First-principles data

At the PBE level, a (010)-oriented M'-TaYO₄ surface (film thickness 5.5 Å) shows an ionization energy of 7.6 eV.